According to r2SCAN+rVV10, monoclinic Na3Sm2TbTe6 [C2/m] has a hole effective mass along [100] of 0.40 m0, a m_h* along b of 0.40 m0 and an out-of-plane hole effective mass (⊥ ab) of 2.1 m0.

According to r2SCAN+U, orthorhombic Co2F7KRb2 [Imm2] has an effective mass of holes in the c direction of 17 m0 and a hole effective mass along [100] of 18 m0.

According to r2SCAN+rVV10, C15H7N3S2 [P21/m] has a m_h* along b of 3.0 m0 and a hole effective mass along [100] of 3.9 m0.

According to r2SCAN, orthorhombic B2K3O6Sm [Pnma] has a m_h* along b of 1.6 m0 and an effective mass of holes in the c direction of 42 m0.

At the r2SCAN+rVV10 level, triclinic Cl6CsHPu [P1] shows a m_h* at 20° from [10−1] of 6.3 m0 and a m_h at 21° to [100] of 10 m0.

According to r2SCAN+rVV10, CsGaUS4 [P21/m] has a m_h* along b of 7.5 m0.

At the r2SCAN level, monoclinic P6PdSr [C2/m] shows a m_h at 5° to [100] of 0.21 m0, a m_h* along b of 0.35 m0 and a hole effective mass at 5° from the c* axis of 6.0 m0.

According to r2SCAN+rVV10, monoclinic O6PtRb2Se2 [C2/m] has a m_h* along b of 2.7 m0.

At the r2SCAN+U+rVV10 level, monoclinic Cl8MgMn2Pb [P2/m] shows a [10−1] hole mass of 0.59 m0, a m_h* along b of 1.1 m0 and a m_h* at 3° from [101] of 20 m0.

According to r2SCAN+rVV10, monoclinic AuCuK4Sb2 [C2/m] has a hole effective mass at 6 degrees from the crystallographic c direction of 1.6 m0, a hole effective mass at 6° from the a* axis of 1.9 m0 and a m_h* along b of 2.1 m0.

According to r2SCAN+rVV10, RbPuVS4 [P21/m] has a m_h* along b of 7.1 m0, a m_h at 13° to [100] of 8.2 m0 and a hole effective mass at 13° from the c* axis of 39 m0.

According to r2SCAN+rVV10, Ba3BiP [Pnma] has a hole effective mass along [100] of 1.4 m0, a m_h* along b of 1.8 m0 and an effective mass of holes in the c direction of 1.8 m0.

At the r2SCAN+rVV10 level, triclinic Br2NbS2 [P-1] shows a hole effective mass at 3 degrees from the crystallographic c direction of 1.3 m0, a m_h* at 24° from [110] of 5.0 m0 and a m_h* (11° from b*) of 10 m0.

At the r2SCAN+U level, monoclinic CrCuF5 [C2/m] shows a m_h* along b of 3.3 m0 and a m_h at 4° to [100] of 18 m0.

At the r2SCAN level, rhombohedral H12K2N6Sn [R-3] shows an effective hole mass parallel to the ab plane of 8.8 m0 and an effective mass of holes in the c direction of 6.2 m0.

At the r2SCAN level, orthorhombic CuHfNaSSe2 [Cmcm] shows a hole effective mass along [100] of 0.23 m0, an effective mass of holes in the c direction of 1.1 m0 and a m_h* along b of 4.6 m0.

According to r2SCAN, tetragonal BiLaO4 [I41/a] has an effective hole mass parallel to the ab plane of 6.3 m0 and an effective mass of holes in the c direction of 2.7 m0.

According to r2SCAN+rVV10, tetragonal In2PSb [I-42d] has an effective hole mass parallel to the ab plane of 0.42 m0 and an effective mass of holes in the c direction of 0.30 m0.

At the r2SCAN level, dmitryivanovite (Al2CaO4) shows a m_h* along b of 21 m0 and a hole effective mass at 34° from the a* axis of 49 m0.

According to r2SCAN, hexagonal Gd3LiS7Si [P63] has an effective hole mass parallel to the ab plane of 4.0 m0 and an effective mass of holes in the c direction of 0.77 m0.

According to r2SCAN+rVV10, CdSnSbP [Cc] has a hole effective mass at 9 degrees from the crystallographic c direction of 0.13 m0, a m_h* along b of 0.42 m0 and a hole effective mass at 9° from the a* axis of 0.54 m0.

At the r2SCAN level, Tl3AgMg2F9 [C2/m] shows a m_h* at 10° from [101] of 0.85 m0, a hole effective mass at 24 degrees from the crystallographic c direction of 5.4 m0 and a m_h* along b of 7.5 m0.

At the r2SCAN level, Cs3CmSb2O6 [P-3m1] shows an effective hole mass parallel to the ab plane of 1.3 m0 and an effective mass of holes in the c direction of 2.5 m0.

At the r2SCAN+rVV10 level, monoclinic C5H6ClCrNO3 [Cc] shows a m_h* at 11° from [10−1] of 15 m0, a m_h* along b of 32 m0 and a m_h* at 21° from [101] of 33 m0.

According to r2SCAN+rVV10, CrSnSe3 [R-3] has an effective hole mass parallel to the ab plane of 1.5 m0 and an effective mass of holes in the c direction of 0.79 m0.

According to r2SCAN+rVV10, monoclinic C10H18P2Sn [C2/c] has an effective mass of holes in the c direction of 0.68 m0.

At the r2SCAN level, monoclinic CoRbRhS3 [P21/m] shows a hole effective mass at 18° from the c* axis of 2.6 m0, a m_h* along b of 4.8 m0 and a m_h at 18° to [100] of 12 m0.

According to r2SCAN+rVV10, orthorhombic OSn [Pbcm] has an effective mass of holes in the c direction of 1.0 m0, a m_h* along b of 2.1 m0 and a hole effective mass along [100] of 2.5 m0.

At the r2SCAN level, orthorhombic AcN4Na2Tc [Pmn21] shows an effective mass of holes in the c direction of 3.0 m0, a hole effective mass along [100] of 3.4 m0 and a m_h* along b of 5.4 m0.

At the r2SCAN+rVV10 level, monoclinic CrCs3Sc2Te6 [C2/m] shows a hole effective mass along [100] of 0.32 m0, a m_h* along b of 0.36 m0 and an out-of-plane hole effective mass (⊥ ab) of 3.6 m0.

At the r2SCAN+U+rVV10 level, CsTlCo2Cl8 [P-1] shows a m_h* at 8° from [110] of 6.2 m0, a m_h* at 16° from [1−1−1] of 7.8 m0 and a m_h* at 23° from [1−11] of 18 m0.

According to r2SCAN, Na2BiInO4 [P2/m] has a m_h at 3° to [100] of 0.98 m0, a m_h* along b of 4.9 m0 and a hole effective mass at 3° from the c* axis of 13 m0.